DFT results

Au2InPd7Sn2 in Cm
functional: r2SCAN+rVV10
near-Fermi-level density of states (DOS, window half-width ≈ 0.4 eV): 0.405 states/eV per atom